DFT results

formula, system, method, remark, result
bare TiN(100), "surface Ti atom (bonded to 5 N, and to 2 C of the adsorbate; 0.4 Å above the adsorbate-free surface's top heavy atom) beside intact adsorbed 3-hexyne, coverage 0.86 per nm²", RPBE ΔSCF on r2SCAN+rVV10 geometries, "its lab check passed, but had no case like this; a bond of the surface opens", Ti 2p3/2 core-level shift with respect to the substrate line 0.00 eV
clean C54 TiSi2(001) surface, "surface Ti atom (bonded to 2 H and 8 Si; level with the adsorbate-free surface's top heavy atom) beside intact adsorbed H2, adsorption density 0.64 nm⁻²", r2SCAN ΔSCF on r2SCAN+rVV10 geometries, "its lab check passed, but had no case like this; the thin slab distorts; the surface is metastable, as it has a lower form", Ti 2p3/2 core-level shift with respect to the substrate line 0.37 eV; initial-state contribution to the Ti 2p3/2 core-level shift relative to the substrate peak 0.67 eV; final-state component of the Ti 2p3/2 CLS (referenced to the substrate line) -0.30 eV